Simulation summary

- tetragonal YOs₂Al₂B in P4/mmm, tetragonal: HSE density of states within about 0.2 eV of the Fermi level 0.283 states/eV per atom, shear modulus (Hill average) 110.8 GPa, Young's modulus (Hill average) 274.2 GPa, elastic constant C11 432.2 GPa, elastic constant C12 98.91 GPa, elastic constant C13 60.50 GPa
- BaLa2Se4 in Fd-3m: r²SCAN mean electron effective mass 0.64 electron masses
- CdHg4SeTe4 in R3m, +4.5% biaxial strain in the (11-20) plane: r²SCAN energy relative to the unstrained cell 27.55 meV/atom, mean in-plane stress, positive in tension 2.806 GPa
- cubic Ni₃Sn in Pm3̄m, cubic, on the lattice of Ni3Ga: mBEEF net magnetic moment 0.03 μB per atom